clean NiAl(110) slab, surface Al atom (bonded to 6 Ni and 3 Al, and to N of the adsorbate; 0.2 Å above the adsorbate-free surface's top heavy atom) beside intact adsorbed SiH3(NEt2), coverage 1.08 × 10¹⁴ cm⁻² by r²SCAN ΔSCF on r²SCAN+rVV10 geometries (remark: its lab check passed, but had no case like this) → Al 2p3/2 core-level shift with respect to the substrate line 0.45 eV, Al 2p3/2 XPS shift due to initial-state effects, measured from the substrate's own peak 0.54 eV, final-state contribution to the Al 2p3/2 core-level shift relative to the substrate peak -0.09 eV
F-terminated amorphous Al2O3 (7.2 F nm⁻²), surface Al atom (bonded to 4 O and F, and to O of the adsorbate; 1.7 Å below the adsorbate-free surface's top heavy atom) beside intact adsorbed acetic acid, coverage 0.90 × 10¹⁴ cm⁻² by PBEsol ΔSCF on r²SCAN+rVV10 geometries (remark: its lab check passed, but had no case like this; one small patch, and a learned potential made the glass; the surface is metastable, as it has a lower form) → Al 2p3/2 core-level shift with respect to the substrate line 0.64 eV
clean RuAl(110) slab, surface Al atom (bonded to 6 Ru and 3 Al, and to 2 C and Co of the adsorbate; 0.2 Å below the adsorbate-free surface's top heavy atom) beside intact adsorbed dicobalt hexacarbonyl tert-butylacetylene, coverage 1.00 × 10¹⁴ cm⁻² by PBEsol ΔSCF on r²SCAN+rVV10 geometries (remark: its lab check passed, but had no case like this; at best metastable, as a reacted form is lower) → Al 2p3/2 core-level shift with respect to the substrate line 0.66 eV
clean AlN(10-10) slab, surface Al atom (bonded to 3 N, and to F of the adsorbate; level with the adsorbate-free surface's top heavy atom; Al-N 1.82 to 2.05 Å, Al-adsorbate F 1.76 Å) beside intact adsorbed WF6, coverage 1.08 × 10¹⁴ cm⁻² by r²SCAN ΔSCF on r²SCAN+rVV10 geometries (remark: its lab check passed, but had no case like this; partly dissociated, with a bond stretched by over 18%; at best metastable, as a reacted form is lower) → Al 2p3/2 core-level shift with respect to the substrate line 1.71 eV, Al 2p3/2 XPS shift due to initial-state effects, measured from the substrate's own peak 1.44 eV, final-state contribution to the Al 2p3/2 core-level shift relative to the substrate peak 0.27 eV